Task: estimate the r2SCAN+rVV10 result for the band of the Sn-Si stretch of SiH2 bonded to Cl and Sn (one mode per cell) at the reacting site after the step SiH2Cl2(g) → SiH2Cl* + Cl* (at the two atoms of one dimer (bare Si and bare Sn)) on otherwise H-terminated Si(001)-2×1 (lateral cell size 2.4 nm²) (remark: not checked against measurements; this method's intensities are noisy on Si and Ge, and weak ones by twofold or more; the product may have lower forms).
Answer: infrared band strength per cell for out-of-plane polarisation 0.1 km/mol